CuRhSe4 (C2/m) was studied in r²SCAN, where its imaginary part of the interband dielectric function at 3 eV equals 13 and its imaginary part of the interband dielectric function at 5 eV equals 4.8.

Within r²SCAN, Ba2Pd3AuGa4 (P-4m2, tetragonal) is found to have an imaginary part of the interband dielectric function at 0.5 eV of 95, an imaginary part of the interband dielectric function at 0.75 eV of 52, an imaginary part of the interband dielectric function at 1 eV of 35, an imaginary part of the interband dielectric function at 1.25 eV of 26, an imaginary part of the interband dielectric function at 1.5 eV of 26 and an imaginary part of the interband dielectric function at 2 eV of 13.

La6BiAs2S3 (C2/m) was studied in r2SCAN+rVV10, where its imaginary part of the interband dielectric function at 0.5 eV equals 20, its imaginary part of the interband dielectric function at 0.75 eV equals 5.8, its imaginary part of the interband dielectric function at 1 eV equals 2.7, its imaginary part of the interband dielectric function at 1.25 eV equals 1.6, its imaginary part of the interband dielectric function at 1.5 eV equals 1.5 and its imaginary part of the interband dielectric function at 2 eV equals 3.7.

Within r²SCAN, Zr3Ni8Zn (R3m) is found to have an imaginary part of the interband dielectric function at 0.5 eV of 103, an imaginary part of the interband dielectric function at 0.75 eV of 61, an imaginary part of the interband dielectric function at 1 eV of 51, an imaginary part of the interband dielectric function at 1.25 eV of 51, an imaginary part of the interband dielectric function at 1.5 eV of 44 and an imaginary part of the interband dielectric function at 2 eV of 23.

ZnGa3Al12 (P4/mmm, tetragonal) was studied in r²SCAN, where its imaginary part of the interband dielectric function at 0.5 eV equals 202, its imaginary part of the interband dielectric function at 0.75 eV equals 84, its imaginary part of the interband dielectric function at 1 eV equals 33, its imaginary part of the interband dielectric function at 1.25 eV equals 18, its imaginary part of the interband dielectric function at 1.5 eV equals 25 and its imaginary part of the interband dielectric function at 2 eV equals 29.

Y3P2Te (P-3m1, trigonal) was studied in r²SCAN, where its imaginary part of the interband dielectric function at 3 eV equals 8.4 and its imaginary part of the interband dielectric function at 5 eV equals 8.9.

Within r²SCAN, Ca3Pd7P2 (Cmmm, orthorhombic) is found to have an imaginary part of the interband dielectric function at 3 eV of 9.2 and an imaginary part of the interband dielectric function at 5 eV of 4.4.

ScAu4ZnAl2 (R-3m, rhombohedral) was studied in r²SCAN, where its imaginary part of the interband dielectric function at 3 eV equals 13 and its imaginary part of the interband dielectric function at 5 eV equals 5.0.